Simulation summary

| compound | space group | functional | remark | result |
|---|---|---|---|---|
| As2BaMg2 | Pnma, #62 | r2SCAN+rVV10 shifted to the HSE06 gap | - | refractive index at long wavelengths 2.86; electronic permittivity 8.19; refractive index at 589 nm 3.33; birefringence at long wavelengths 0.088; birefringence at 589 nm 0.064; onset of direct absorption at 1 per μm 2.22 eV |
| CaCoF5 | C2/m | HSE06 hybrid DFT | - | sizes of the largest moments within atomic spheres (Co) 3.17 μB; sizes of the largest moments within atomic spheres (F) 0.14 μB |
| Ti7SiN8 | Fm-3m | r2SCAN meta-GGA | - | field gradient Vzz (Si) 0.00 ×10²¹ V/m² |
| F2HgIn2 | I4/mmm, #139 | r2SCAN meta-GGA | - | volume 21.3 Å³/atom |
| F4HgLiTl | P21/m, #11 | r2SCAN+rVV10 | - | electron density of states mass 0.78 m_e; effective density of conduction states at 300 K 1.7e+19 per cm³; distance to the next conduction band 1.92 eV; hole mass 3.0 m_e; hole density of states mass 11 m_e; effective density of valence states at 300 K 9.6e+20 per cm³ |
| BaNpPdS3 | P21/m, #11 | r2SCAN meta-GGA | - | mean Bader charge (Ba) 1.47 e; mean Bader charge (Pd) 0.00 e; mean Bader charge (Np) 1.92 e; mean Bader charge (S) -1.13 e |
| ThCuSi | P-6m2 | r2SCAN meta-GGA | - | colour CIELAB (L*) 76; colour CIELAB (a*) 1; colour CIELAB (b*) -1; colour CIELAB (C*) 1 |
| LaHfCu10 | Pmmm | r2SCAN meta-GGA | - | colour CIELAB (L*) 79; colour CIELAB (a*) 2; colour CIELAB (b*) 7; colour CIELAB (C*) 7 |
| BiO3Sr | R3, #146 | r2SCAN shifted to the HSE06 gap | - | refractive index at 589 nm (across c) 2.30; refractive index at 589 nm (along c) 2.11 |
| Ba3LaO4 | C2/m, #12 | r2SCAN meta-GGA | - | unscreened plasma energy of free electrons 3.52 eV; least unscreened plasma energy over polarisations 3.37 eV; lowest plasmon 1.78 eV; width of clear window above plasmon 2.67 eV; sunlight absorbed by an opaque piece 56 %; daylight through a 10 nm film 96 % |
| InPd2Pu2 | P4/mbm, #127 | r2SCAN meta-GGA | metallic, and in good metals electrons carry most of the heat | bulk over shear modulus 2.67; longitudinal sound speed 3.26 km/s; transverse sound speed 1.63 km/s; mean sound speed 1.83 km/s; Debye temperature 192 K; minimum lattice thermal conductivity 0.45 W/(m K) |
| AsKSSe | Cc, #9 | r2SCAN+rVV10 | - | energy above hull 7 meV/atom; cohesive energy 3.18 eV/atom; density 3.21 g/cm³ |
| Bi2ClO4Sm | P4/mmm, #123 | r2SCAN meta-GGA | - | electron density of states mass 0.31 m_e; effective density of conduction states at 300 K 4.3e+18 per cm³; distance to the next conduction band 2.27 eV; hole mass 1.1 m_e; hole density of states mass 2.2 m_e; effective density of valence states at 300 K 8.1e+19 per cm³ |
| AlCa5In4 | P4/mmm, #123 | r2SCAN meta-GGA | - | unscreened plasma energy of free electrons 5.98 eV; least unscreened plasma energy over polarisations 5.80 eV; lowest plasmon 10.76 eV; plasmonic quality −ε1/ε2 at 633 nm 0.80; sunlight absorbed by an opaque piece 33 %; daylight through a 10 nm film 36 % |
| Al2NiPtTi2 | P-6m2, #187 | r2SCAN meta-GGA | - | states at the Fermi level per eV per atom of its element (Ti 3d) 0.86; states at the Fermi level per eV per atom of its element (Ni 3d) 0.41; states at the Fermi level per eV per atom of its element (Pt 5d) 0.21; states at the Fermi level per eV per atom of its element (Al 3p) 0.27 |
| Tl2PbTcBr8 | P2/m | r2SCAN+rVV10 | - | mean electron effective mass 7.20 m_e |